First-principles data

Within N12-SX, NiPtAl12 intermetallic (P-1) is found to have a DOS near EF (about ±0.4 eV) of 0.270 states/eV per atom.
Within SOGGA, HfTi3C3Si (R3m) (+1% uniaxial strain along [0001], other dimensions held) is found to have a computed electronic band gap of 0.00 eV.
Within HSE06 hybrid DFT, VPd6In intermetallic (P4/mmm) (at 2.5 GPa) is found to have an atomic volume of 15.0 Å³ per atom.
Within DFT-LDA, MnZn6Ga6 intermetallic (C2/m) is found to have a DOS near EF (about ±0.4 eV) of 0.458 states/eV per atom, a DOS spin polarization near EF of -26.26 % and a maximum spin magnetic moment on a single atom of 2.246 Bohr magnetons.
V3Al (Pm-3n) (+1.5% biaxial strain in the (001) plane, other dimensions held) was studied in SevenNet-l3i5 (machine-learned potential), where its energy difference ΔE with respect to the unstrained lattice equals -3.814 meV atom⁻¹ and its mean in-plane stress σ∥ (positive = tensile) equals 1.002 GPa.
Within HSE06 hybrid DFT, BeHg3S4 (beryllium mercury sulfide) (P-43m) is found to have a computed Eg (direct) of 1.519 eV.
Within LDA (VWN), NiCu4 (P42/m) (at 8 GPa) is found to have a DOS near EF (about ±0.4 eV) of 0.478 states/eV per atom.
PrTiGe (P4/nmm) (+0.8% biaxial strain in the (100) plane) was studied in PBEsol+DMFT, where its largest persistent d-electron local moment in the paramagnet equals 0.348 Bohr magnetons, its maximum short-time (τ = 0) d-shell moment equals 1.653 Bohr magnetons and its quasiparticle mass enhancement equals 1.208.